Computed values

* manganese palladium aluminum boride Mn2PdAl2B2 (space group Cmmm, orthorhombic): r2SCAN ωp,min over all directions 3.00 eV, ωp (maximum over directions) 4.43 eV, plasma frequency ωp along a 4.43 eV, plasma energy along the b direction 3.01 eV, plasma frequency for light polarized along c 3.00 eV, Fermi velocity (RMS average) 3.82 10⁵ m/s
* ordered Ta0.5Nb0.5N (space group P-6, hexagonal): r2SCAN ωp,min over all directions 2.91 eV, ωp (maximum over directions) 3.10 eV, electron mean free path–resistivity product λρ_0 39.0 10⁻¹⁶ Ω m², minimum ρλ over the transport axes 37.4 10⁻¹⁶ Ω m², ρλ figure of merit along the least favorable axis 39.9 10⁻¹⁶ Ω m², Fermi velocity (RMS average) 6.66 10⁵ m/s
* potassium molybdenum oxide KMoO3 (space group Pm-3m, cubic): r2SCAN ωp,min over all directions 5.11 eV, ωp (maximum over directions) 5.11 eV, plasma frequency ωp along a 5.11 eV, plasma energy along the b direction 5.11 eV, plasma frequency for light polarized along c 5.11 eV, Fermi velocity (RMS average) 7.47 10⁵ m/s
* intermetallic WRh2 (space group Cmcm, orthorhombic): r2SCAN ωp,min over all directions 3.85 eV, ωp (maximum over directions) 5.87 eV, plasma frequency ωp along a 3.85 eV, plasma energy along the b direction 4.22 eV, plasma frequency for light polarized along c 5.87 eV, Fermi velocity (RMS average) 4.02 10⁵ m/s
* Fe9Ga2Ge3Te8 (space group P-6m2): r2SCAN ωp,min over all directions 0.39 eV, ωp (maximum over directions) 3.13 eV, plasma frequency ωp along a 3.13 eV, plasma energy along the b direction 3.13 eV, plasma frequency for light polarized along c 0.39 eV, Fermi velocity (RMS average) 4.01 10⁵ m/s
* Mo8O15N (space group P1): r2SCAN ωp,min over all directions 2.01 eV, ωp (maximum over directions) 2.78 eV, plasma frequency ωp along a 2.01 eV, plasma energy along the b direction 2.44 eV, plasma frequency for light polarized along c 2.61 eV, Fermi velocity (RMS average) 2.98 10⁵ m/s
* Heusler ScPt2Al: r2SCAN ωp,min over all directions 6.54 eV, ωp (maximum over directions) 6.54 eV, plasma frequency ωp along a 6.54 eV, plasma energy along the b direction 6.54 eV, plasma frequency for light polarized along c 6.54 eV, Fermi velocity (RMS average) 7.92 10⁵ m/s
* magnesium hafnium boride Mg2HfB6 (space group P6/mmm, hexagonal): r2SCAN ωp,min over all directions 2.80 eV, ωp (maximum over directions) 6.47 eV, Fermi velocity (RMS average) 6.72 10⁵ m/s, electron mean free path–resistivity product λρ_0 17.8 10⁻¹⁶ Ω m², minimum ρλ over the transport axes 8.4 10⁻¹⁶ Ω m², ρλ figure of merit along the least favorable axis 40.4 10⁻¹⁶ Ω m²